Relaxed structures from a DFT study of Si2N2O (Cmc21); sinoite structure, axes c < b < a, in shear on (001) along [010]

They can include metastable forms, forms that only their symmetry keeps from distorting, and reference structures, such as a clean host or a free molecule. Many lattices were held, and may come from another functional.

The crystal (Si2N2O), relaxed in r2SCAN with its shear strain held at 1.4% and its other strains free:
{"group": "Cm", "cell": {"a": 5.497, "b": 8.882, "c": 4.855, "beta": 90.8}, "sites": [["N", "4b", 0.1235, 0.2179, 0.1265], ["N", "4b", 0.375, 0.2819, 0.6265], ["O", "2a", 0.2127, 0, 0.7309], ["O", "2a", 0.289, 0.5, 0.2283], ["Si", "4b", 0.1511, 0.1767, 0.7821], ["Si", "4b", 0.3495, 0.3233, 0.2813]]}

The crystal (Si2N2O), relaxed in r2SCAN with its shear strain held at 3.5% and its other strains free:
{"group": "Cm", "cell": {"a": 5.49, "b": 8.882, "c": 4.86, "beta": 92.0}, "sites": [["N", "4b", 0.1224, 0.2176, 0.1263], ["N", "4b", 0.3739, 0.2819, 0.6262], ["O", "2a", 0.2148, 0, 0.7333], ["O", "2a", 0.2895, 0.5, 0.2266], ["Si", "4b", 0.1518, 0.1767, 0.7828], ["Si", "4b", 0.3498, 0.3233, 0.2807]]}

The crystal (Si2N2O), relaxed in r2SCAN with its shear strain held at 7% and its other strains free:
{"group": "Cm", "cell": {"a": 5.467, "b": 8.887, "c": 4.879, "beta": 93.99}, "sites": [["N", "4b", 0.1205, 0.2167, 0.1256], ["N", "4b", 0.372, 0.2824, 0.6254], ["O", "2a", 0.2195, 0, 0.7377], ["O", "2a", 0.289, 0.5, 0.2242], ["Si", "4b", 0.1535, 0.1765, 0.7841], ["Si", "4b", 0.3498, 0.3236, 0.28]]}

The crystal (Si2N2O), relaxed in r2SCAN with its shear strain held at 10.5% and its other strains free:
{"group": "Cm", "cell": {"a": 5.429, "b": 8.894, "c": 4.909, "beta": 95.96}, "sites": [["N", "4b", 0.1185, 0.2153, 0.1244], ["N", "4b", 0.37, 0.2832, 0.6241], ["O", "2a", 0.2261, 0, 0.7426], ["O", "2a", 0.2866, 0.5, 0.2221], ["Si", "4b", 0.1559, 0.1761, 0.7857], ["Si", "4b", 0.3493, 0.324, 0.2794]]}

The crystal (Si2N2O), relaxed in r2SCAN with its shear strain held at 14% and its other strains free:
{"group": "Cm", "cell": {"a": 5.377, "b": 8.901, "c": 4.95, "beta": 97.89}, "sites": [["N", "4b", 0.1165, 0.2135, 0.1227], ["N", "4b", 0.368, 0.2845, 0.6223], ["O", "2a", 0.2347, 0, 0.7483], ["O", "2a", 0.2823, 0.5, 0.2207], ["Si", "4b", 0.1589, 0.1755, 0.7875], ["Si", "4b", 0.3481, 0.3246, 0.279]]}

The crystal (Si2N2O), relaxed in r2SCAN with its shear strain held at 17.5% and its other strains free:
{"group": "Cm", "cell": {"a": 5.318, "b": 8.906, "c": 4.996, "beta": 99.79}, "sites": [["N", "4b", 0.114, 0.2116, 0.1208], ["N", "4b", 0.366, 0.2859, 0.6204], ["O", "2a", 0.2442, 0, 0.7543], ["O", "2a", 0.2768, 0.5, 0.2189], ["Si", "4b", 0.1628, 0.175, 0.7897], ["Si", "4b", 0.3467, 0.3252, 0.2785]]}

The crystal (Si2N2O), relaxed in r2SCAN with its shear strain held at 21% and its other strains free:
{"group": "Cm", "cell": {"a": 5.26, "b": 8.915, "c": 5.048, "beta": 101.65}, "sites": [["N", "4b", 0.1088, 0.2113, 0.1175], ["N", "4b", 0.3653, 0.2866, 0.6175], ["O", "2a", 0.2534, 0, 0.7632], ["O", "2a", 0.2727, 0.5, 0.2185], ["Si", "4b", 0.1683, 0.1749, 0.7922], ["Si", "4b", 0.3446, 0.3257, 0.278]]}

The crystal (Si2N2O), relaxed in r2SCAN with its shear strain held at 24.5% and its other strains free:
{"group": "Cm", "cell": {"a": 5.128, "b": 9.039, "c": 5.083, "beta": 103.53}, "sites": [["N", "4b", 0.1139, 0.22, 0.3962], ["N", "4b", 0.4699, 0.2437, 0.9155], ["O", "2a", 0.1459, 0, 0.7729], ["O", "2a", 0.2513, 0.5, 0.1782], ["Si", "4b", 0.176, 0.1726, 0.7247], ["Si", "4b", 0.2916, 0.3187, 0.1921]]}

The crystal (Si2N2O), relaxed in r2SCAN with its shear strain held at 22.75% and its other strains free:
{"group": "Cm", "cell": {"a": 5.234, "b": 8.922, "c": 5.081, "beta": 102.55}, "sites": [["N", "4b", 0.1029, 0.2129, 0.1138], ["N", "4b", 0.3664, 0.2858, 0.615], ["O", "2a", 0.2578, 0, 0.7711], ["O", "2a", 0.2735, 0.5, 0.2205], ["Si", "4b", 0.172, 0.1754, 0.7937], ["Si", "4b", 0.3431, 0.3257, 0.2777]]}

The crystal (Si2N2O), relaxed in r2SCAN with its shear strain held at 24.07% and its other strains free:
{"group": "Cm", "cell": {"a": 5.217, "b": 8.933, "c": 5.108, "beta": 103.22}, "sites": [["N", "4b", 0.0947, 0.2163, 0.1094], ["N", "4b", 0.3693, 0.2842, 0.6123], ["O", "2a", 0.2604, 0, 0.7801], ["O", "2a", 0.2765, 0.5, 0.2234], ["Si", "4b", 0.1764, 0.1762, 0.7953], ["Si", "4b", 0.3411, 0.3254, 0.2773]]}

The crystal (Si2N2O), relaxed in r2SCAN with its shear strain held at 23.2% and its other strains free:
{"group": "Cm", "cell": {"a": 5.228, "b": 8.925, "c": 5.091, "beta": 102.78}, "sites": [["N", "4b", 0.1006, 0.2139, 0.1124], ["N", "4b", 0.3671, 0.2853, 0.6141], ["O", "2a", 0.2586, 0, 0.7739], ["O", "2a", 0.2746, 0.5, 0.2216], ["Si", "4b", 0.1731, 0.1756, 0.7941], ["Si", "4b", 0.3426, 0.3256, 0.2775]]}

The crystal (Si2N2O), relaxed in r2SCAN with its shear strain held at 23.63% and its other strains free:
{"group": "Cm", "cell": {"a": 5.222, "b": 8.928, "c": 5.099, "beta": 103.0}, "sites": [["N", "4b", 0.0977, 0.215, 0.1109], ["N", "4b", 0.3682, 0.2848, 0.6133], ["O", "2a", 0.2599, 0, 0.7771], ["O", "2a", 0.2751, 0.5, 0.2221], ["Si", "4b", 0.1749, 0.1759, 0.7948], ["Si", "4b", 0.3418, 0.3256, 0.2774]]}

The crystal (Si2N2O), relaxed in PBEsol with its shear strain held at 1.4% and its other strains free:
{"group": "Cm", "cell": {"a": 5.518, "b": 8.926, "c": 4.868, "beta": 90.8}, "sites": [["N", "4b", 0.1234, 0.2178, 0.1271], ["N", "4b", 0.3751, 0.282, 0.627], ["O", "2a", 0.2139, 0, 0.7296], ["O", "2a", 0.2878, 0.5, 0.227], ["Si", "4b", 0.1514, 0.1766, 0.7822], ["Si", "4b", 0.3493, 0.3235, 0.2814]]}

The crystal (Si2N2O), relaxed in PBEsol with its shear strain held at 3.5% and its other strains free:
{"group": "Cm", "cell": {"a": 5.51, "b": 8.928, "c": 4.873, "beta": 92.0}, "sites": [["N", "4b", 0.1222, 0.2175, 0.1268], ["N", "4b", 0.3739, 0.282, 0.6267], ["O", "2a", 0.2159, 0, 0.732], ["O", "2a", 0.2883, 0.5, 0.2254], ["Si", "4b", 0.1521, 0.1765, 0.7829], ["Si", "4b", 0.3496, 0.3236, 0.2809]]}

The crystal (Si2N2O), relaxed in PBEsol with its shear strain held at 7% and its other strains free:
{"group": "Cm", "cell": {"a": 5.486, "b": 8.935, "c": 4.892, "beta": 93.99}, "sites": [["N", "4b", 0.1201, 0.2168, 0.1259], ["N", "4b", 0.372, 0.2824, 0.6258], ["O", "2a", 0.2206, 0, 0.7367], ["O", "2a", 0.2881, 0.5, 0.2231], ["Si", "4b", 0.154, 0.1763, 0.7843], ["Si", "4b", 0.3496, 0.3238, 0.2801]]}

The crystal (Si2N2O), relaxed in PBEsol with its shear strain held at 10.5% and its other strains free:
{"group": "Cm", "cell": {"a": 5.447, "b": 8.941, "c": 4.925, "beta": 95.96}, "sites": [["N", "4b", 0.1179, 0.2156, 0.1244], ["N", "4b", 0.37, 0.2832, 0.6243], ["O", "2a", 0.2271, 0, 0.7422], ["O", "2a", 0.2862, 0.5, 0.2214], ["Si", "4b", 0.1564, 0.176, 0.7859], ["Si", "4b", 0.3491, 0.3242, 0.2796]]}

The crystal (Si2N2O), relaxed in PBEsol with its shear strain held at 14% and its other strains free:
{"group": "Cm", "cell": {"a": 5.396, "b": 8.945, "c": 4.965, "beta": 97.89}, "sites": [["N", "4b", 0.1152, 0.2141, 0.1225], ["N", "4b", 0.3682, 0.2844, 0.6225], ["O", "2a", 0.2358, 0, 0.7482], ["O", "2a", 0.2818, 0.5, 0.2199], ["Si", "4b", 0.1599, 0.1756, 0.7878], ["Si", "4b", 0.3479, 0.3247, 0.2791]]}

The crystal (Si2N2O), relaxed in PBEsol with its shear strain held at 17.5% and its other strains free:
{"group": "Cm", "cell": {"a": 5.337, "b": 8.95, "c": 5.011, "beta": 99.79}, "sites": [["N", "4b", 0.1116, 0.2126, 0.1202], ["N", "4b", 0.3667, 0.2857, 0.6204], ["O", "2a", 0.2459, 0, 0.7551], ["O", "2a", 0.2761, 0.5, 0.2181], ["Si", "4b", 0.1646, 0.1752, 0.7901], ["Si", "4b", 0.3461, 0.3253, 0.2787]]}

The crystal (Si2N2O), relaxed in PBEsol with its shear strain held at 24.5% and its other strains free:
{"group": "Cm", "cell": {"a": 5.139, "b": 9.085, "c": 5.1, "beta": 103.52}, "sites": [["N", "4b", 0.1153, 0.2193, 0.3955], ["N", "4b", 0.471, 0.243, 0.9167], ["O", "2a", 0.1409, 0, 0.7744], ["O", "2a", 0.251, 0.5, 0.1779], ["Si", "4b", 0.1758, 0.1722, 0.7244], ["Si", "4b", 0.2919, 0.3188, 0.1913]]}

The crystal (Si2N2O), relaxed in PBEsol with its shear strain held at 22.75% and its other strains free:
{"group": "Cm", "cell": {"a": 5.252, "b": 8.982, "c": 5.104, "beta": 102.53}, "sites": [["N", "4b", 0.0917, 0.2191, 0.1082], ["N", "4b", 0.3715, 0.2832, 0.6128], ["O", "2a", 0.2589, 0, 0.7808], ["O", "2a", 0.2786, 0.5, 0.2234], ["Si", "4b", 0.1776, 0.1767, 0.7955], ["Si", "4b", 0.3405, 0.3254, 0.2774]]}

The crystal (Si2N2O), relaxed in PBEsol with its shear strain held at 22.32% and its other strains free:
{"group": "Cm", "cell": {"a": 5.256, "b": 8.976, "c": 5.094, "beta": 102.31}, "sites": [["N", "4b", 0.0971, 0.2163, 0.1112], ["N", "4b", 0.3693, 0.2844, 0.6142], ["O", "2a", 0.2584, 0, 0.7752], ["O", "2a", 0.2755, 0.5, 0.2214], ["Si", "4b", 0.175, 0.1761, 0.7945], ["Si", "4b", 0.3417, 0.3256, 0.2777]]}

The crystal (Si2N2O), relaxed in PBEsol with its shear strain held at 21.88% and its other strains free:
{"group": "Cm", "cell": {"a": 5.263, "b": 8.972, "c": 5.085, "beta": 102.09}, "sites": [["N", "4b", 0.099, 0.2156, 0.1123], ["N", "4b", 0.3687, 0.2848, 0.615], ["O", "2a", 0.2573, 0, 0.7728], ["O", "2a", 0.275, 0.5, 0.2207], ["Si", "4b", 0.1739, 0.1759, 0.7941], ["Si", "4b", 0.3423, 0.3256, 0.2778]]}

The crystal (Si2N2O), relaxed in PBEsol with its shear strain held at 21% and its other strains free:
{"group": "Cm", "cell": {"a": 5.277, "b": 8.966, "c": 5.069, "beta": 101.63}, "sites": [["N", "4b", 0.1032, 0.2141, 0.1147], ["N", "4b", 0.3674, 0.2854, 0.6165], ["O", "2a", 0.2552, 0, 0.7679], ["O", "2a", 0.2743, 0.5, 0.2196], ["Si", "4b", 0.1712, 0.1755, 0.793], ["Si", "4b", 0.3434, 0.3256, 0.278]]}

The crystal (Si2N2O), relaxed in RPBE with the lattice free:
{"group": "Cmc2_1", "cell": {"a": 9.003, "b": 5.574, "c": 4.921}, "sites": [["N", "8b", 0.2198, 0.1234, 0.8747], ["O", "4a", 0, 0.2091, 0.2674], ["Si", "8b", 0.1771, 0.1501, 0.2186]]}

The crystal (Si2N2O), relaxed in RPBE with its shear strain held at 1.4% and its other strains free:
{"group": "Cm", "cell": {"a": 5.573, "b": 9.003, "c": 4.922, "beta": 90.8}, "sites": [["N", "4b", 0.1227, 0.2197, 0.1252], ["N", "4b", 0.3759, 0.2801, 0.6252], ["O", "2a", 0.21, 0, 0.734], ["O", "2a", 0.2918, 0.5, 0.2315], ["Si", "4b", 0.1504, 0.1771, 0.7818], ["Si", "4b", 0.3501, 0.3229, 0.281]]}

The crystal (Si2N2O), relaxed in RPBE with its shear strain held at 3.5% and its other strains free:
{"group": "Cm", "cell": {"a": 5.567, "b": 9.004, "c": 4.928, "beta": 92.0}, "sites": [["N", "4b", 0.1215, 0.2195, 0.125], ["N", "4b", 0.3748, 0.2801, 0.6249], ["O", "2a", 0.212, 0, 0.7364], ["O", "2a", 0.2927, 0.5, 0.2299], ["Si", "4b", 0.1511, 0.1771, 0.7825], ["Si", "4b", 0.3504, 0.3229, 0.2805]]}

The crystal (Si2N2O), relaxed in RPBE with its shear strain held at 7% and its other strains free:
{"group": "Cm", "cell": {"a": 5.545, "b": 9.009, "c": 4.947, "beta": 93.99}, "sites": [["N", "4b", 0.1194, 0.2188, 0.1241], ["N", "4b", 0.3728, 0.2804, 0.6241], ["O", "2a", 0.2167, 0, 0.7409], ["O", "2a", 0.2929, 0.5, 0.2276], ["Si", "4b", 0.1526, 0.1769, 0.7838], ["Si", "4b", 0.3504, 0.3231, 0.2798]]}

The crystal (Si2N2O), relaxed in RPBE with its shear strain held at 10.5% and its other strains free:
{"group": "Cm", "cell": {"a": 5.509, "b": 9.017, "c": 4.979, "beta": 95.96}, "sites": [["N", "4b", 0.1173, 0.2177, 0.1227], ["N", "4b", 0.3709, 0.2812, 0.6227], ["O", "2a", 0.2229, 0, 0.7461], ["O", "2a", 0.2914, 0.5, 0.226], ["Si", "4b", 0.1547, 0.1765, 0.7854], ["Si", "4b", 0.3499, 0.3235, 0.2792]]}

The crystal (Si2N2O), relaxed in RPBE with its shear strain held at 14% and its other strains free:
{"group": "Cm", "cell": {"a": 5.461, "b": 9.03, "c": 5.018, "beta": 97.89}, "sites": [["N", "4b", 0.1148, 0.2161, 0.1211], ["N", "4b", 0.3691, 0.2821, 0.621], ["O", "2a", 0.2304, 0, 0.7516], ["O", "2a", 0.2887, 0.5, 0.2246], ["Si", "4b", 0.1577, 0.176, 0.7871], ["Si", "4b", 0.3488, 0.324, 0.2787]]}

The crystal (Si2N2O), relaxed in RPBE with its shear strain held at 17.5% and its other strains free:
{"group": "Cm", "cell": {"a": 5.408, "b": 9.038, "c": 5.066, "beta": 99.79}, "sites": [["N", "4b", 0.1112, 0.2151, 0.1186], ["N", "4b", 0.3677, 0.283, 0.6187], ["O", "2a", 0.2389, 0, 0.7586], ["O", "2a", 0.2853, 0.5, 0.2239], ["Si", "4b", 0.1616, 0.1757, 0.7892], ["Si", "4b", 0.3474, 0.3244, 0.2783]]}

The crystal (Si2N2O), relaxed in RPBE with its shear strain held at 24.5% and its other strains free:
{"group": "Cm", "cell": {"a": 5.204, "b": 9.17, "c": 5.152, "beta": 103.53}, "sites": [["N", "4b", 0.1101, 0.222, 0.3962], ["N", "4b", 0.4692, 0.2464, 0.9151], ["O", "2a", 0.1574, 0, 0.7696], ["O", "2a", 0.2495, 0.5, 0.1807], ["Si", "4b", 0.1774, 0.173, 0.7241], ["Si", "4b", 0.2899, 0.3191, 0.1935]]}

The crystal (Si2N2O), relaxed in RPBE with its shear strain held at 22.75% and its other strains free:
{"group": "Cm", "cell": {"a": 5.322, "b": 9.062, "c": 5.154, "beta": 102.54}, "sites": [["N", "4b", 0.0968, 0.2182, 0.1101], ["N", "4b", 0.3699, 0.2822, 0.6128], ["O", "2a", 0.2523, 0, 0.7776], ["O", "2a", 0.2842, 0.5, 0.2266], ["Si", "4b", 0.1722, 0.1764, 0.7937], ["Si", "4b", 0.3428, 0.3249, 0.2773]]}

The crystal (Si2N2O), relaxed in RPBE with its shear strain held at 21% and its other strains free:
{"group": "Cm", "cell": {"a": 5.351, "b": 9.052, "c": 5.124, "beta": 101.63}, "sites": [["N", "4b", 0.1039, 0.2161, 0.1138], ["N", "4b", 0.3678, 0.2828, 0.6151], ["O", "2a", 0.2474, 0, 0.7695], ["O", "2a", 0.2845, 0.5, 0.2255], ["Si", "4b", 0.1672, 0.1758, 0.7918], ["Si", "4b", 0.3451, 0.3247, 0.2777]]}

The crystal (Si2N2O), relaxed in RPBE with its shear strain held at 23.63% and its other strains free:
{"group": "Cm", "cell": {"a": 5.306, "b": 9.068, "c": 5.171, "beta": 103.0}, "sites": [["N", "4b", 0.0915, 0.2202, 0.1073], ["N", "4b", 0.3717, 0.2813, 0.6112], ["O", "2a", 0.2547, 0, 0.7831], ["O", "2a", 0.2855, 0.5, 0.2281], ["Si", "4b", 0.1754, 0.1768, 0.7948], ["Si", "4b", 0.3412, 0.3248, 0.2771]]}

The crystal (Si2N2O), relaxed in RPBE with its shear strain held at 21.92% and its other strains free:
{"group": "Cm", "cell": {"a": 5.335, "b": 9.057, "c": 5.14, "beta": 102.11}, "sites": [["N", "4b", 0.1006, 0.2171, 0.112], ["N", "4b", 0.3685, 0.2825, 0.6139], ["O", "2a", 0.25, 0, 0.7735], ["O", "2a", 0.2846, 0.5, 0.2262], ["Si", "4b", 0.1695, 0.176, 0.7927], ["Si", "4b", 0.3441, 0.3248, 0.2775]]}
